Calculated properties

- freestanding (011)-oriented Hf<sub>0.5</sub>Zr<sub>0.5</sub>O<sub>2</sub> thin film 8 cation layers thick, cut from the ferroelectric orthorhombic Pca2_1 phase, polar axis c, alternate Hf and Zr planes, termination 1 × (3 O → 2 N) on each side per 37 Å² cell: one-shot HSE06 on r2SCAN+rVV10 orbitals and geometries (remark: not checked against measurements; includes the effect of the field from its faces' net charge; the bare film is only metastable) ΔE<sub>rxn</sub> for the bare film reacting with NH<sub>3</sub> to release H<sub>2</sub>O, per 3 O exchanged for 2 N (negative = exothermic) 3.651 eV